{"compound": "Zr6PdSe2", "space_group": "No. 189", "method": "r²SCAN+SOC", "remark": "doubtful: it includes the strain energy of another functional's geometry", "energy of formation [eV per atom]": -0.8}